Simulation summary

formula & symmetry & system & theory & result \\
\hline
In$_{2}$AlAs$_{3}$ & I-4m2, no. 119 & interstitial indium ($\mathrm{In_{i}}$) & r²SCAN+rVV10 with HSE06 band edges & number of unpaired electrons in the +3 charge state 0.00; number of unpaired electrons in the +2 charge state 1; number of unpaired electrons in the +1 charge state 0.00 \\
VRhAs(001) surface & Pnma, no. 62 & V termination above As & DFT (r2SCAN) & mean of the two principal surface stresses (tension positive) 0.9 N/m \\
B-V$_{2}$O$_{5}$ & C2/c, no. 15 & neutral oxygen vacancy ($\mathrm{Vac_{O}}$), 8f site at (0.11, 0.44, 0.98), O-rich conditions & DFT (r2SCAN) & defect formation energy without geometry optimisation 3.76 eV \\
PdSe$_{2}$O$_{5}$ & C2/c, no. 15 & substitutional chlorine impurity at the oxygen site ($\mathrm{Cl_{O}}$), 8f (0.13, 0.23, 0.13), at equilibrium with the competing phases the host would decompose into & r²SCAN+rVV10 with HSE06 band edges & midgap formation energy 1.92 eV \\